Computed values

gaseous methyl isocyanide (CNMe), N atom (bonded to 2 C), isolated molecule by HSE06 ΔSCF on r2SCAN+rVV10 geometries => core-level N 1s binding energy (from the vacuum level, calibrated to one measured line) 406.64 eV, core-level N 1s binding-energy shift (relative to N bonded to 3 H in gaseous NH3) 1.12 eV
hydroxylated α-Al2O3(0001) with 15.3 bridging OH/nm², reaction O-H* + O-SiH2I* → (O)2SiH2* + HI (later ligand exchange; following O-H* + SiH2I2 → O-SiH2I* + HI; the grafted Si is bonded to one O of the surface), 1.37 nm² cell by ωB97M-V//r2SCAN+rVV10 (remark: not checked against measurements; other bonds change too) => reaction energy (to the separated products) 0.90 eV
single O-for-Ti substitution 5.1 Å under the mixed Si–Ti termination of TiSi(210), axes b < c < a, O relaxes off the site by BEEF-vdW on rescaled rev-vdW-DF2 geometries (remark: the same calculation in rev-vdW-DF2 missed its lab check on pure metals) => substitution energy (O taken from gaseous H2O minus H2, Ti returned to solid Ti) 3.50 eV
the gas-phase silylation VOCl3 + SiH4 → VO(SiH3)Cl2 + HCl by ωB97X-D3(BJ) => activation entropy at 298 K and 1 bar (from separated reactants, singlet path) -132.5 J/(mol K), zero-point contribution to the activation enthalpy (from separated reactants, singlet path) -1.5 kJ/mol